| Compound | System | Method | Result |
|---|---|---|---|
| AlN | Re_Al defect, defect charge -1, electron spin 5/2, point symmetry close to C_3v | PBEsol on HSE06 geometries | integrated spin density summed over all Al sites 0.60 electrons; integrated spin density summed over all N sites 1.24 electrons; integrated spin density summed over all Re sites 3.16 electrons |
| theta-Al2O3 | nearest-neighbor V_Al–Ga_Al pair, defect charge -2, S = 1/2, Al positions (4 × O, d_avg = 1.77 Å) and (4 × O, d_avg = 1.77 Å), ~C1 point symmetry | PBEsol on HSE06 geometries | integrated spin density summed over all Al sites -0.01 electrons; integrated spin density summed over all Ga sites 0.00 electrons; integrated spin density summed over all O sites 1.01 electrons |